tetragonal La2YMgO in P4/mmm, no. 123
functional: r2SCAN+rVV10
absolute value of the nuclear quadrupole coupling constant of oxygen: 0.255 MHz
highest O NQR frequency: 0.077 MHz

hexagonal Y3WO6(BO3) in P63, no. 173
functional: r²SCAN
absolute value of the nuclear quadrupole coupling constant of boron: 2.71 MHz
highest B NQR frequency: 1.35 MHz

tetragonal Cu4GeP8 in I41/a, no. 88
functional: r²SCAN
absolute value of the nuclear quadrupole coupling constant of germanium: 0.711 MHz
highest Ge NQR frequency: 0.118 MHz

monoclinic RbCuWS4 in P21/m, no. 11
functional: r2SCAN+rVV10
absolute value of the nuclear quadrupole coupling constant of copper: 8.75 MHz
highest Cu NQR frequency: 4.43 MHz
Vzz at the W nucleus: -7.31 ×10²¹ V/m²
tungsten electric field gradient (EFG) asymmetry parameter: 0.22

tetragonal Nb2VRu3 in P4/mmm, no. 123
functional: r²SCAN
absolute value of the nuclear quadrupole coupling constant of vanadium: 1.33 MHz
highest V NQR frequency: 0.286 MHz

monoclinic Ca2CuRuO6 in P21/c, no. 14
functional: r2SCAN+U
absolute value of the nuclear quadrupole coupling constant of copper: 10.7 MHz
highest Cu NQR frequency: 6.11 MHz
Vzz at the Ru nucleus: -3.15 ×10²¹ V/m²
ruthenium electric field gradient (EFG) asymmetry parameter: 0.38
absolute value of the nuclear quadrupole coupling constant of ruthenium: 35.1 MHz
highest Ru NQR frequency: 10.2 MHz

Pd6GaAl in P4/mmm
functional: r²SCAN
absolute value of the nuclear quadrupole coupling constant of aluminum: 0.442 MHz
highest Al NQR frequency: 0.133 MHz

Ba3LaTa2O9 in P-3m1
functional: r²SCAN
absolute value of the nuclear quadrupole coupling constant of tantalum: 276 MHz
highest Ta NQR frequency: 59.1 MHz

tetragonal CaCoAs in P4/nmm, no. 129
functional: r²SCAN
absolute value of the nuclear quadrupole coupling constant of cobalt: 59.8 MHz
highest Co NQR frequency: 12.5 MHz
Vzz at the As nucleus: -3.39 ×10²¹ V/m²
arsenic electric field gradient (EFG) asymmetry parameter: 0.31
absolute value of the nuclear quadrupole coupling constant of arsenic: 25.5 MHz
highest As NQR frequency: 13.0 MHz

hexagonal Ca2RuSn3 in P63/mmc, no. 194
functional: r²SCAN
absolute value of the nuclear quadrupole coupling constant of ruthenium: 40.0 MHz
highest Ru NQR frequency: 12.0 MHz
Vzz at the Sn nucleus: -21.6 ×10²¹ V/m²
tin electric field gradient (EFG) asymmetry parameter: 0.12

Be2BrCl3 in Cm
functional: r2SCAN+rVV10
absolute value of the nuclear quadrupole coupling constant of bromine: 164 MHz
highest Br NQR frequency: 82.9 MHz

tetragonal Pt9ZnIn2 in P4/mmm, no. 123
functional: r²SCAN
absolute value of the nuclear quadrupole coupling constant of indium: 10.8 MHz
highest In NQR frequency: 1.80 MHz